Simulation summary

When the reaction Ru(tmm)(CO)3* + O* → Ru(tmm)(CO)2* + CO2* on Ru(10-15) (tmm: trimethylenemethane) is calculated with r²SCAN+rVV10//rev-vdW-DF2 (remark: the same calculation in rev-vdW-DF2 missed its lab check; the path may rise further; only an estimate, as no saddle converged), the reaction barrier referenced to the separately adsorbed reactants is 1.20 eV.
We ran optB88-vdW//rev-vdW-DF2 on the surface reaction CH<sub>3</sub>OH* + O* ⟶ CH<sub>3</sub>O* + OH* on the Mo(111) slab (remark: the same calculation in rev-vdW-DF2 missed its lab check; a lower minimum lies just before the saddle; the top lies below the separated reactants or products) and found that its reaction barrier referenced to the separately adsorbed reactants is -0.31 eV.